Computed values

diamond cubic silicon, Mg substitutional, charge -1, spin 1/2, about C3v symmetry, nucleus: Si with 3 Si at 2.32 to 2.34 Å and 1 Mg at 2.51 Å, 4.17 Å from the atom with the most spin, mean of 3 alike
functional: DFT-HSE06
remark: rough, as it's sensitive to the k-mesh; the isotropic part lacks core polarization
²⁹Si principal hyperfine coupling constant (smallest in magnitude): -7.14 MHz
intermediate-magnitude principal value of the ²⁹Si hyperfine tensor: -7.40 MHz
²⁹Si A-tensor eigenvalue of greatest magnitude: -19.2 MHz